{"formula": "C15H12FN3O2", "sg": "No. 2", "xc": "r²SCAN+rVV10", "d_NN(H–N) [Å]": 1.01, "d_NN(C–H) [Å]": 1.08, "d_NN(C–N) [Å]": 1.16, "d_NN(C–O) [Å]": 1.22, "d_NN(C–F) [Å]": 1.35, "C–C nearest-neighbor distance [Å]": 1.38}
{"formula": "CaTl2K3O6", "sg": "No. 12", "xc": "r2SCAN", "d_NN(Tl–O) [Å]": 2.24, "d_NN(Ca–O) [Å]": 2.36, "d_NN(K–O) [Å]": 2.67}
{"formula": "CrTi3Sn2(PO4)6", "sg": "R3", "xc": "r²SCAN+U", "d_NN(P–O) [Å]": 1.50, "d_NN(Ti–O) [Å]": 1.86, "d_NN(Cr–O) [Å]": 1.92, "d_NN(Sn–O) [Å]": 2.24}
{"formula": "CrFeRb2F6", "sg": "No. 139", "xc": "r²SCAN+U", "d_NN(Fe–F) [Å]": 1.97, "d_NN(Cr–F) [Å]": 1.99, "d_NN(Rb–F) [Å]": 2.94}
{"formula": "CaRb2GeI6", "sg": "No. 225", "xc": "r²SCAN+rVV10", "d_NN(Ge–I) [Å]": 2.94, "d_NN(Ca–I) [Å]": 3.05, "d_NN(Rb–I) [Å]": 4.24}
{"formula": "Zn3Mg5", "sg": "No. 65", "xc": "r2SCAN", "d_NN(Mg–Zn) [Å]": 2.75, "Mg–Mg nearest-neighbor distance [Å]": 2.92}
{"formula": "Np5YP6", "sg": "No. 12", "xc": "r2SCAN", "d_NN(Np–P) [Å]": 2.87, "d_NN(Y–P) [Å]": 2.87}
{"formula": "PuAg2Rb2Te4", "sg": "No. 12", "xc": "r²SCAN+rVV10", "d_NN(Ag–Te) [Å]": 2.81, "d_NN(Pu–Te) [Å]": 3.07, "d_NN(Rb–Te) [Å]": 3.63}
{"formula": "Mg2Pd9Te", "sg": "P4/mmm", "xc": "r2SCAN", "d_NN(Mg–Pd) [Å]": 2.76, "Pd–Pd nearest-neighbor distance [Å]": 2.78, "d_NN(Pd–Te) [Å]": 2.81}
{"formula": "Sr3BaAs3", "sg": "No. 198", "xc": "r²SCAN+rVV10", "d_NN(Sr–As) [Å]": 3.12, "d_NN(Ba–As) [Å]": 3.21}
{"formula": "Ag2MnF8", "sg": "P-3m1", "xc": "r²SCAN+U", "d_NN(Mn–F) [Å]": 1.81, "d_NN(Ag–F) [Å]": 2.06}
{"formula": "Th4GeAsTe2", "sg": "No. 10", "xc": "r²SCAN+rVV10", "d_NN(Th–As) [Å]": 2.95, "d_NN(Th–Ge) [Å]": 2.95, "d_NN(Th–Te) [Å]": 3.24}
{"formula": "KLiSeO3·2H2O", "sg": "No. 1", "xc": "r2SCAN", "d_NN(H–O) [Å]": 0.99, "d_NN(Se–O) [Å]": 1.69, "d_NN(Li–O) [Å]": 1.91, "d_NN(K–O) [Å]": 2.76}
{"formula": "TiAuF6", "sg": "No. 2", "xc": "r²SCAN+U+rVV10", "d_NN(Ti–F) [Å]": 1.82, "d_NN(Au–F) [Å]": 2.12}
{"formula": "GdCeSi2I2", "sg": "No. 156", "xc": "r²SCAN+rVV10", "Si–Si nearest-neighbor distance [Å]": 2.39, "d_NN(Gd–Si) [Å]": 3.01, "d_NN(Ce–Si) [Å]": 3.06, "d_NN(Gd–I) [Å]": 3.15, "d_NN(Ce–I) [Å]": 3.23}
{"formula": "MgYbF4", "sg": "No. 15", "xc": "r2SCAN", "d_NN(Mg–F) [Å]": 1.93, "d_NN(Yb–F) [Å]": 2.32}
{"formula": "Ag2PbMgF6", "sg": "P21/c", "xc": "r2SCAN", "d_NN(Mg–F) [Å]": 1.98, "d_NN(Ag–F) [Å]": 2.39, "d_NN(Pb–F) [Å]": 2.42}
{"formula": "Sr4In5Ge2", "sg": "P2/m", "xc": "r2SCAN", "Ge–Ge nearest-neighbor distance [Å]": 2.48, "d_NN(In–Ge) [Å]": 2.70, "In–In nearest-neighbor distance [Å]": 2.88, "d_NN(Sr–Ge) [Å]": 3.42}
{"formula": "NbSrRbO4", "sg": "No. 11", "xc": "r2SCAN", "d_NN(Nb–O) [Å]": 1.83, "d_NN(Sr–O) [Å]": 2.46, "d_NN(Rb–O) [Å]": 2.78}
{"formula": "TiYC2", "sg": "No. 194", "xc": "r2SCAN", "C–C nearest-neighbor distance [Å]": 1.60, "d_NN(Ti–C) [Å]": 2.17, "d_NN(Y–C) [Å]": 2.60}
{"formula": "Mn6BP", "sg": "C2", "xc": "r2SCAN", "d_NN(Mn–B) [Å]": 2.19, "d_NN(Mn–P) [Å]": 2.26}
{"formula": "Al3Zr12Hf", "sg": "No. 123", "xc": "r2SCAN", "d_NN(Zr–Al) [Å]": 3.09, "Zr–Zr nearest-neighbor distance [Å]": 3.09, "d_NN(Hf–Zr) [Å]": 3.12}
{"formula": "Ga3SrBa3", "sg": "No. 194", "xc": "r2SCAN", "Ga–Ga nearest-neighbor distance [Å]": 2.49, "d_NN(Ba–Ga) [Å]": 3.36, "d_NN(Sr–Ga) [Å]": 3.74}
{"formula": "Ag2MgGaSe4", "sg": "I-4", "xc": "r²SCAN+rVV10", "d_NN(Ga–Se) [Å]": 2.40, "d_NN(Mg–Se) [Å]": 2.56, "d_NN(Ag–Se) [Å]": 2.59}
{"formula": "CoGdCsO3", "sg": "No. 63", "xc": "r²SCAN+U", "d_NN(Co–O) [Å]": 1.92, "d_NN(Gd–O) [Å]": 2.33, "d_NN(Cs–O) [Å]": 3.18}
{"formula": "RhPbBa3O6", "sg": "No. 167", "xc": "r2SCAN", "d_NN(Rh–O) [Å]": 2.06, "d_NN(Pb–O) [Å]": 2.45, "d_NN(Ba–O) [Å]": 2.76}
{"formula": "Bi2Ni4ZrHf2Sb2", "sg": "No. 121", "xc": "r2SCAN", "d_NN(Zr–Ni) [Å]": 2.55, "d_NN(Ni–Bi) [Å]": 2.61, "d_NN(Hf–Ni) [Å]": 2.63, "d_NN(Ni–Sb) [Å]": 2.65}
{"formula": "Rh3CrMg2", "sg": "No. 65", "xc": "r2SCAN", "d_NN(Cr–Rh) [Å]": 2.59, "d_NN(Mg–Rh) [Å]": 2.62}
{"formula": "Ni2NbMg", "sg": "No. 225", "xc": "r2SCAN", "d_NN(Mg–Ni) [Å]": 2.62, "d_NN(Nb–Ni) [Å]": 2.62}
{"formula": "ZnTi6Sb", "sg": "No. 200", "xc": "r2SCAN", "Ti–Ti nearest-neighbor distance [Å]": 2.51, "d_NN(Ti–Zn) [Å]": 2.86, "d_NN(Ti–Sb) [Å]": 2.89}
{"formula": "ScTe5", "sg": "Cm", "xc": "r²SCAN+rVV10", "Te–Te nearest-neighbor distance [Å]": 2.73, "d_NN(Sc–Te) [Å]": 3.00}
{"formula": "Sc2PtCu2AuAl2", "sg": "P-4m2", "xc": "r2SCAN", "d_NN(Cu–Al) [Å]": 2.71, "d_NN(Pt–Al) [Å]": 2.71, "d_NN(Sc–Cu) [Å]": 2.72, "d_NN(Sc–Pt) [Å]": 2.72, "d_NN(Sc–Au) [Å]": 2.75}